compound; space group; method; remark; result
GaHfNi4; Cmmm; LDA; -; density of states within about 0.2 eV of the Fermi level 0.631 states/eV per atom
AuPd; I41/amd; LAK; doubtful; mean Fermi velocity 4.210 10⁵ m/s